Calculated properties

We ran GGA-PBEsol on Sc6Sb5Se in C2/m and found that its elastic Debye temperature is 311.8 K.

We ran PET-OMAD-S (machine-learned potential) on La<sub>2</sub>AgAuSi<sub>2</sub> in No. 12 and found that its elastic Debye temperature is 257.7 K.

When Pb<sub>3</sub>ZnSTe<sub>3</sub> in No. 38 is calculated with GGA-PBEsol, the elastic Debye temperature is 159.9 K.

When Zn<sub>2</sub>PAt in No. 122 is calculated with GGA-PBEsol, the elastic Debye temperature is 202.8 K.

When VRh2Pt in Ama2 is calculated with GGA-PBEsol, the elastic Debye temperature is 429.6 K.

When BaNb2O6 in C2/m is calculated with GGA-PBEsol, the elastic Debye temperature is 379.8 K.

When RaAs2O6 in P-31m is calculated with GGA-PBEsol, the elastic Debye temperature is 406.2 K.

When Zr<sub>2</sub>Ti<sub>3</sub>Si<sub>4</sub> in No. 14 is calculated with GGA-PBEsol, the elastic Debye temperature is 606.6 K.

When Pb<sub>4</sub>Ge<sub>2</sub>TeSe<sub>5</sub> in No. 12 is calculated with PET-OMAD-S (machine-learned potential), the elastic Debye temperature is 199.8 K.

When Ca3Zn2Si4 in C2/m is calculated with GGA-PBEsol, the elastic Debye temperature is 447.2 K.

When aluminum vanadate (AlVO<sub>4</sub>) in No. 63 is calculated with MACE-MPA-0 (machine-learned potential), the elastic Debye temperature is 623.3 K.

When Fe2PtCo6 in C2/m is calculated with MACE-MPA-0 (machine-learned potential), the elastic Debye temperature is 402.6 K.

We ran GGA-PBEsol on CsRbCd2P2 in P-3m1 and found that its elastic Debye temperature is 222.8 K.

When Y<sub>2</sub>TaNbO<sub>8</sub> in No. 3 is calculated with GGA-PBEsol, the elastic Debye temperature is 479.1 K.

When HfTiNi<sub>8</sub> in No. 83 is calculated with HSE, the elastic Debye temperature is 347.6 K.

When MgCu<sub>2</sub>SiS<sub>2</sub>TeSe in No. 8 is calculated with HSE, the elastic Debye temperature is 294.4 K.

When CsNaCdO2 in C2/c is calculated with SevenNet-0 (machine-learned potential), the elastic Debye temperature is 195.7 K.

When Cs<sub>2</sub>SiH<sub>6</sub> in No. 164 is calculated with GGA-PBEsol, the elastic Debye temperature is 231.8 K.

When BaPtAuBi<sub>2</sub> in No. 11 is calculated with GGA-PBEsol, the elastic Debye temperature is 153.9 K.

We ran GGA-PBEsol on TiMnIrZn in F-43m and found that its elastic Debye temperature is 360.2 K.

When SrCa<sub>3</sub>Hf<sub>4</sub>Sb<sub>8</sub> in No. 166 is calculated with PET-OMat-S (machine-learned potential), the elastic Debye temperature is 214.4 K.

When YRhBi2 in C2/m is calculated with GGA-PBEsol, the elastic Debye temperature is 163.6 K.

We ran r²SCAN on La<sub>8</sub>P<sub>4</sub>S<sub>3</sub> in No. 12 and found that its elastic Debye temperature is 304.1 K.

When TiWO<sub>4</sub> in No. 30 is calculated with CHGNet 0.3.0 (machine-learned potential), the elastic Debye temperature is 347.4 K.